Calculated properties

formula  system  method  remark  result
OH-terminated amorphous HfO<sub>2</sub> (6.7 OH nm⁻²)  reaction O-H* + Hf(NMe2)4 → O-Hf(NMe2)3* + HNMe2 (Hf(NMe2)4 = tetrakis(dimethylamido)hafnium) at a full inhibitor layer of butyl(dimethylamino)dimethylsilane (bound by SiMe2(nBu)(NMe2) + H* → SiC6H15* + C2H7N; 2.5 per nm²), less one molecule per cell,, supercell area of 1.19 nm²  ωB97M-V//r2SCAN+rVV10  not checked against measurements; one patch of a glass that a learned potential made  transition-state energy (relative to the separated reactants) -0.76 eV; activation barrier (from the adsorbed state) 0.09 eV; shift of the transition-state energy by the inhibitor (inhibited less uninhibited surface, each at its best site) 1.37 eV; reaction energy (from the separated reactants to the adsorbed products) -1.71 eV; reaction energy (from the separated reactants to the separated products) -1.34 eV
TiN(100) (clean surface)  reaction [C6H6N]* + Ru(cymene)(chd) → [C6H6N]Ru(cymene)* + chd (Ru(cymene)(chd) = (1,3-cyclohexadiene)(p-cymene)ruthenium) at a full inhibitor layer of aniline (bound by aniline → C6H6N* + ½ H2; 4.5 per nm²), less one molecule per cell,, supercell area of 1.78 nm²  rev-vdW-DF2//r2SCAN+rVV10  not checked against measurements; a spectator ligand has slipped on or left its metal; an unconfirmed saddle; its electronic state is in doubt  activation barrier (from the adsorbed state) 2.80 eV
bare Cu(111)  H2O adsorbed on a full inhibitor layer of benzenethiol (bound by PhSH → C6H5S* + ½ H2; 5.4 per nm²), 1.48 nm² cell, gas at 10 Pa  transition-state theory on optB88-vdW//r2SCAN+rVV10  r2SCAN+rVV10 missed its lab check on layers' densities and losses; includes a rearrangement of the surface  log10 of the equilibrium fractional coverage by the intact molecule, ignoring reactions (250 °C) -13.7
methylated amorphous SiO2 (a model of SiOCH), with 2.8 Si-CH3 and 1.4 OH per nm²  reaction Ru(PhEt)(Et-chd) → Ru(PhEt)* + Et-chd (Ru(PhEt)(Et-chd) = (1-ethyl-1,4-cyclohexadiene)(ethylbenzene)ruthenium) at a full inhibitor layer of butylphosphonic acid (bound by BuPO3H2 + OH* → PC4H10O3* + H2O; 0.7 per nm²), 1.45 nm² cell, gas at 10 Pa  transition-state theory on optB88-vdW//r2SCAN+rVV10  not checked against measurements; no saddle was found; one patch of a glass that a learned potential made; the products lie above the transition state; the slab may have a lower form; with estimated vibrations  log10 of the net rate per site in s⁻¹, ignoring competing reactions (150 °C) -33.0; log10 of the net rate per site in s⁻¹, ignoring competing reactions (250 °C) -25.9; log10 of the net rate per site in s⁻¹, ignoring competing reactions (350 °C) -21.0
Cl/NH-terminated β-Si<sub>3</sub>N<sub>4</sub>(0001) (6.0 Cl nm⁻², 6.0 NH nm⁻²)  MoF6 adsorbed, supercell area of 1.50 nm²  rev-vdW-DF2//r2SCAN+rVV10  not checked against measurements  molecular adsorption energy (negative if bound) -0.19 eV
bare W(110) slab  HfI4 adsorbed on a full inhibitor layer of aniline (bound by aniline → C6H6N* + ½ H2; 2.7 per nm²), supercell area of 1.48 nm²  transition-state theory on r2SCAN+rVV10  not checked against measurements; with estimated vibrations  Arrhenius activation energy of molecular desorption (250 °C) 0.98 eV; log10 of the prefactor of molecular desorption in s⁻¹ (250 °C) 18.8; log10 of the rate constant of molecular desorption in s⁻¹ (150 °C) 7.1; log10 of the rate constant of molecular desorption in s⁻¹ (250 °C) 9.4; log10 of the rate constant of molecular desorption in s⁻¹ (350 °C) 10.9
bare Ru(0001) slab  reaction [C2H4S2]H* + Hf(NMe2)4 → [C2H4S2]Hf(NMe2)3* + HNMe2 (Hf(NMe2)4 = tetrakis(dimethylamido)hafnium) at a full inhibitor layer of 1,2-ethanedithiol (bound by ethanedithiol → C2H5S2* + ½ H2; 3.2 per nm²), less one molecule per cell,, 10 Pa gas pressure, 1.57 nm² cell  transition-state theory on r2SCAN+rVV10  not checked against measurements; with estimated vibrations  log10 of the net rate per site in s⁻¹, ignoring competing reactions (150 °C) 4.0; log10 of the net rate per site in s⁻¹, ignoring competing reactions (250 °C) 2.3; log10 of the net rate per site in s⁻¹, ignoring competing reactions (350 °C) 0.9